Relaxed structures from a DFT study of the gas-phase ligand exchange Ru(Me-amd)2(CO)2 + SiH2I2 → Ru(Me-amd)I(CO)2 + SiH2IN(C(CH3)(NCH3))(CH3); Me-amd: N,N'-dimethylacetamidinate

They can include metastable forms and fragments. Learned potentials proposed many of the starting structures.

A free molecule (4 C, 11 H, 1 I, 2 N and 1 Si atoms, singlet), relaxed in ωB97X-D3(BJ):
19
pbc="F F F"
C -1.3 -1.974 -0.985
H -0.838 -2.495 -1.84
H -2.354 -1.782 -1.242
H -1.276 -2.653 -0.118
N -0.615 -0.733 -0.737
C -0.035 -0.33 0.349
C 0.101 -1.016 1.671
H -0.376 -2.003 1.671
H -0.356 -0.397 2.458
H 1.167 -1.132 1.919
N 0.475 0.905 0.105
C 1.199 1.708 1.064
H 2.117 1.202 1.408
H 1.489 2.648 0.578
H 0.578 1.953 1.942
Si -0.068 1.036 -1.605
H 0.694 0.33 -2.654
H -1.477 1.38 -1.883
I 0.875 3.35 -2.099

The products' complex (10 C, 20 H, 2 I, 4 N, 2 O, 1 Ru and 1 Si atoms, singlet), relaxed in ωB97X-D3(BJ):
40
pbc="F F F"
Ru 1.576 0.347 1.122
C 0.89 0.235 -3.164
H 0.978 0.25 -4.261
H 0.975 1.266 -2.8
H 1.717 -0.354 -2.735
N -0.391 -0.3 -2.76
C -0.894 -1.481 -3.156
C -0.218 -2.412 -4.099
H 0.661 -2.829 -3.58
H 0.137 -1.873 -4.988
H -0.878 -3.234 -4.404
N -2.019 -1.65 -2.503
C -2.83 -2.841 -2.432
H -2.415 -3.567 -1.712
H -2.922 -3.331 -3.414
H -3.84 -2.566 -2.098
C -1.049 -0.58 2.93
H -0.931 -1.569 2.464
H -1.204 -0.732 4.013
H -1.963 -0.119 2.511
N 0.132 0.197 2.654
C 0.366 1.42 3.089
C -0.514 2.186 4.034
H -1.225 2.797 3.453
H -1.09 1.503 4.672
H 0.074 2.859 4.672
N 1.458 1.899 2.503
C 1.885 3.273 2.506
H 2.975 3.32 2.36
H 1.412 3.856 1.693
H 1.655 3.773 3.461
C 2.872 0.862 -0.137
O 3.649 1.191 -0.911
C 2.813 -0.568 2.15
O 3.569 -1.126 2.799
I 1.088 -1.982 -0.139
Si -1.648 -0.085 -1.481
H -2.747 0.818 -1.884
H -1.817 -0.709 -0.161
I -0.288 1.855 -0.267

The reactants' complex (10 C, 20 H, 2 I, 4 N, 2 O, 1 Ru and 1 Si atoms, singlet), relaxed in ωB97X-D3(BJ):
40
pbc="F F F"
Ru 0.806 0.629 0.515
C -2.835 2.973 -0.997
H -2.7 3.882 -0.396
H -2.638 3.25 -2.043
H -3.876 2.629 -0.891
N -1.875 1.973 -0.526
C -1.75 0.759 -1.13
C -2.754 0.379 -2.184
H -3.089 1.256 -2.749
H -3.636 -0.059 -1.686
H -2.347 -0.353 -2.891
N -0.812 -0.045 -0.729
C -0.826 -1.439 -1.157
H -1.843 -1.794 -1.371
H -0.44 -2.051 -0.335
H -0.186 -1.594 -2.039
C 0.489 -1.839 2.797
H 1.341 -2.261 3.358
H -0.001 -1.086 3.428
H -0.255 -2.636 2.625
N 0.907 -1.215 1.562
C 1.772 -1.725 0.71
C 2.45 -3.06 0.843
H 1.868 -3.728 1.49
H 3.451 -2.936 1.287
H 2.571 -3.538 -0.139
N 1.958 -0.872 -0.296
C 2.983 -0.93 -1.302
H 2.593 -0.546 -2.259
H 3.864 -0.319 -1.033
H 3.329 -1.962 -1.474
C 2.273 1.243 1.543
O 3.163 1.603 2.153
C 1.106 1.934 -0.837
O 1.368 2.553 -1.755
I -2.646 -0.017 2.044
Si -1.373 2.141 1.159
H -2.306 2.878 2.016
H -0.052 1.512 1.719
I -0.051 4.409 0.968
